Calculated properties

Sc12Co6In [Im-3] by DFT (r2SCAN) -> magnon bandwidth W 302 meV
CrRh2O6 [P-31m] by DFT (r2SCAN) -> magnon bandwidth W 198 meV
Sr3BO5 [I4/mcm] by DFT (r2SCAN) -> magnon bandwidth W 948 meV, quadratic spin-wave dispersion coefficient 751 meV Å², exchange stiffness 2.5 pJ/m
Mn2Pt2O7 [Fd-3m] by DFT (r2SCAN) -> magnon bandwidth W 87 meV, quadratic spin-wave dispersion coefficient 187 meV Å², exchange stiffness 5.1 pJ/m
Sc12Co6Ge [Im-3] by DFT (r2SCAN) -> magnon bandwidth W 277 meV
Sc2Mg2Fe [I4/mmm] by DFT (r2SCAN) -> magnon bandwidth W 691 meV, spin-wave velocity vsw (maximum) 42 km s⁻¹, lowest magnon velocity 31 km s⁻¹
HfZrCoCu [Amm2] by DFT (r2SCAN) -> magnon bandwidth W 239 meV, spin-wave velocity vsw (maximum) 52 km s⁻¹
Ti2FeB2 [Cmmm] by DFT (r2SCAN) -> magnon bandwidth W 369 meV
V5Ru6Pd [Immm] by DFT (r2SCAN) -> magnon bandwidth W 442 meV, quadratic spin-wave dispersion coefficient 1570 meV Å², exchange stiffness 6.0 pJ/m
Ti6Fe5Ir [Immm] by DFT (r2SCAN) -> magnon bandwidth W 476 meV